AlIn4P5 [R3m] was studied in LAK, where its hole mass (harmonic mean over directions) equals 0.278 m_e.
Within LDA, a (110) slab of B2 FeCo [Pm-3m] (t_film = 9.9 Å) is found to have a density of states within about 0.2 eV of the Fermi level of 0.740 states/eV per atom, a spin polarisation near the Fermi level of -54.86 % and a largest spin moment on one atom of 2.838 μB.